Formula; System; Method; Remark; Shortest Si–Te separation, defect charge +4 [Å]
zincblende CdTe; Si_i center; DD-RSH-CAM; the guest may have taken a host atom's site; 2.53